Calculated properties

Compound & Space group & System & Method & Remark & Result \\
\hline
ZrCr2Mn & F-43m & - & HISS & - & volume per atom 13.2 Å³/atom \\
Al$_{4}$CdP$_{4}$Te & R3m & - & HSE12 & - & calculated E$_{g}$ (direct) 1.924 eV \\
CuLa$_{3}$O$_{6}$ & P2/m & - & MS-PBEl & doubtful & effective mass of electrons 1.89 m0 \\
BGa$_{3}$In$_{2}$N$_{6}$ & Pmm2 & - & PET-MAD-S 1.6 (machine-learned potential) & - & heat of formation -0.32 eV per atom \\
As$_{5}$BIn$_{4}$ & R3m & - & PBEsol & without LO-TO splitting & highest Γ-point phonon frequency 596 cm⁻¹ \\
AgCs$_{2}$I$_{6}$La & P-3m1 & - & DSH & - & calculated energy gap 4.72 eV \\
SnTi$_{5}$ & Cmmm & - & PBEsol & - & DOS within ~0.2 eV of E$_{F}$ 1.227 states/eV per atom \\
Y6TeO12 & R-3 & - & HSEsol & - & volume per atom 13.2 Å³/atom \\
Co$_{2}$Ge$_{2}$Zn & P-3m1 & - & PBEsol & - & volume per atom 13.1 Å³/atom \\
Al$_{5}$TaTi$_{2}$ & I4/mmm & - & PBEsol & - & elastic stiffness coefficient c$_{33}$ 208.3 GPa; elastic stiffness coefficient c$_{44}$ 109.3 GPa; Poisson's ratio (Hill) 0.242; aggregate compressional wave velocity V$_{P}$ 6.559 km s⁻¹; aggregate shear-wave velocity V$_{S}$ 3.824 km s⁻¹; elastic-constant Debye temperature T$_{D}$ 504.8 K \\
BaCuSnZn & R3m & - & PBEsol+D3(BJ) & - & DOS within ~0.2 eV of E$_{F}$ 0.584 states/eV per atom; mean magnitude of the group velocity on the Fermi surface 4.602 10⁵ m/s \\
SrAl2S4 & I422 & - & HSE06 & - & calculated E$_{g}$ (direct) 5.003 eV \\
CoPt$_{7}$ & Fm-3m & - & PBEsol & - & compression modulus 277 GPa \\
Nb$_{4}$W & I4/m & +1.5% isotropic strain within the (001) plane & PBEsol & without LO-TO splitting & highest Γ-point phonon frequency 222 cm⁻¹ \\
NbO$_{6}$SnTa & Cm & - & r²SCAN & - & lattice parameter a 9.935 Å; cell parameter along the b axis 3.839 Å; c-axis lattice parameter 7.643 Å; theoretical density 6.065 g/cm³; mean nearest-neighbour distance 1.906 Å; lattice parameter β (conventional cell) 113.4 degrees \\
In$_{3}$Pd$_{2}$ & P-3m1 & - & PBEsol & doubtful: the k-mesh, or the interpolation on it, may be too coarse; without LO-TO splitting & highest Γ-point phonon frequency 179 cm⁻¹ \\
SSe$_{3}$Ti$_{2}$ & Pm & +3% [100] uniaxial strain & LDA (VWN) & - & DOS within ~0.2 eV of E$_{F}$ 0.278 states/eV per atom \\
AlMoTi$_{2}$ & Fm-3m & - & PET-OMAD-S (machine-learned potential) & - & volume per atom 15.4 Å³/atom \\
Cu$_{2}$MnSe$_{4}$Si & I-42m & - & r²SCAN & - & volume per atom 21.7 Å³/atom \\
CaAg2SiSe3S & P1 & - & TM & doubtful: it relaxed to a cell whose proportions differ from the given one's by over 8% & heat of formation -0.72 eV per atom \\
TeZn & - & +1.5% [110]/[001] shear strain & OFR2 & - & strain energy 1.045 meV atom⁻¹; shear stress σ$_{s}$ 0.493 GPa \\
Na2H2ClF3 & Pm & +4.5% biaxial strain in the (001) plane & MACE-MPA-0 (machine-learned potential) & without LO-TO splitting & highest Γ-point phonon frequency 1715 cm⁻¹ \\
AgCuGeHgS$_{4}$ & I-4 & - & HSE06 & - & calculated energy gap 1.12 eV \\
AlB$_{3}$N$_{4}$ & Cm & +1.6% [100] uniaxial strain & PBEsol on HSE06 bands+SOC & doubtful & direction-averaged μ$_{e}$ at 300 K 53.60 cm²/Vs; average electron mobility perpendicular to the stress at 300 K 49.25 cm²/Vs \\